Computed values

| crystal | system | method | remark | log10 of the uptake rate on Ru(0001) over that on hydroxylated Si3N4 (150 °C) | log10 of the uptake rate on Ru(0001) over that on hydroxylated Si3N4 (250 °C) | log10 of the uptake rate on Ru(0001) over that on hydroxylated Si3N4 (350 °C) |
|---|---|---|---|---|---|---|
| bare Ru(0001) versus β-Si3N4(0001) with 6.0 OH and 6.0 NH per nm² | initial uptake of bis(ethylcyclopentadienyl)ruthenium after the inhibitor butanal (100 Pa; a layer with a one-molecule gap in each cell wherever it stays), precursor at 10 Pa | transition-state theory on r²SCAN+rVV10 (no better than guessing on published processes) | this method missed its lab check on sticking probabilities; first steps on ideal surfaces, not a film's selectivity; the slab has a lower form; this approach missed its lab check on selectivity; uptake on Ru(0001) may be too high | 23.1 | 18.5 | 15.3 |